Simulation summary

Compound & Symmetry & System & Theory & Remark & γ_surf [J/m^2] \\
\hline
tetragonal TaRh2Ni (100) & No. 139 & 7.7 Å thick layer & MACE-MPA-0 (machine-learned potential) & - & 2.3 \\
monoclinic Na2CuF4 (010) & No. 14 & 13.8 Å thick layer & DFT-r2SCAN & - & 0.6 \\
Zr2TiAu & P4/mmm & (110) surface, 6.6 Å film & DFT-PBEsol & - & 1.8 \\
tetragonal RhGa4 (001) & No. 114 & 13.0 Å thick layer & DFT-HSE06 & doubtful: it includes the strain energy of another functional's geometry & 1.1 \\